Simulation summary

HSE06 hybrid DFT gives the (100) surface plane of CoPdNi₂ intermetallic (I4̄m2) (8.9 Å film) a calculated band gap Eg of 0.0 eV.
MACE-MPA-0 (machine-learned potential) gives the barium palladium silicide BaPdSi₃ (I4mm) a ΔHf of -0.5 eV atom⁻¹.
DFT (PBEsol) gives the vanadium ruthenium germanide V₂Ru₃Ge₂ (R3m) a single-crystal elastic constant C33 of 351.7 GPa, a single-crystal elastic constant C44 of 73.47 GPa, a ν_VRH of 0.336, a vL (polycrystal) of 6.140 km s⁻¹, a S-wave velocity of the polycrystalline material of 3.053 km s⁻¹ and a θD from the mean sound velocity of 420.6 K.
r2SCAN meta-GGA gives Cd substituting for In (site 2 of 2) in Zr₃In intermetallic (P6₃/mmc) (1 in 8) a unit-cell edge length a of 6.303 Å, a c-axis lattice parameter of 10.37 Å, an average bond length at the dopant site (12 nearest neighbors) of 3.164 Å and a volumetric strain based on volume per atom of -0.112 %.
HSE06 hybrid DFT predicts that CrS₃Sb (Pnma) has a total magnetic moment per atom of 0.6 μB per atom.
r2SCAN meta-GGA predicts that Pt₈S₇Se (P1) has a volume of 18 Å³/atom.
MACE-MPA-0 (machine-learned potential) gives the (110) surface plane of MnFe₂Ni₂ intermetallic (P4/mmm) (6.9 Å film) an E_surf of 2.5 J m-2.
SCAN gives the neutral O interstitial in As₃Ga₆PSb₂ (C222) (24-atom cell, from the pure elements) (remark: doubtful: it includes the strain energy of another functional's geometry) a ΔEf of -1.9 eV.
r2SCAN+SOC gives the (101̄0) surface plane of Mg₃Sc₃Pd₂Au intermetallic (P6̄2m) (18.7 Å film) (remark: doubtful: it includes the strain energy of another functional's geometry) an E_surf of 1.2 J m-2.
PBEsol+SOC gives the (001) surface of UGeO4 (I41/a) (11.0 Å film) a maximum site-projected spin moment of 1.686 μ_B and a max. abs. orbital moment on a single atom of 2.258 μ_B.
DFT-LDA gives CoCu₂O₂S₂Sr₂ (I4/mmm) (remark: doubtful: it includes the strain energy of another functional's geometry) a ΔHf of -1.6 eV atom⁻¹.
HSE12s predicts that NbCo₃Al₂ intermetallic (P4/mmm) has a N(E) within ~0.4 eV of EF of 0.357 states/eV per atom.
DFT-LDA gives the (001) surface plane of vanadium nickel germanide VNiGe (P2₁/m) (13.4 Å film) a vacuum work function of 4.7 eV.
r2SCAN+D3(BJ)-ATM predicts that Zn substituting for Al (site 2 of 2) in gallium aluminum arsenide Ga₂AlAs₃ (R3) (1 in 4) has a substitutional energy of 1.2 eV.
HSE03 predicts that Hf substituting for Sc in ScAu intermetallic (Pm3̄m) (1 in 16) has a N(E) within ~0.4 eV of EF of 0.565 states/eV per atom.
PBEsol+DMFT gives the (010) surface plane of TiW₃ intermetallic (Immm) (4.4 Å film) a calculated band gap Eg of 0.0 eV.